First-principles data

- Ir(111)-(2×2)-O (θ = 1/4, fcc sites), surface Ir atom (bonded to H and 9 Ir, and to Si of the adsorbate; 1.1 Å below the adsorbate-free surface's top heavy atom) beside reacted SiH4 (split into SiH2 (on Ir and O) and 2 × H (on Ir)), coverage 0.98 × 10¹⁴ cm⁻²: PBEsol ΔSCF on r2SCAN+rVV10 geometries (remark: its lab check passed, but had no case like this; other products may be lower) binding energy E_b of the iridium 4f7/2 level with respect to the Fermi energy after calibration to one experimental line 60.67 eV, iridium 4f7/2 core-electron binding energy shift (ΔCEBE) from the same level in the substrate -0.14 eV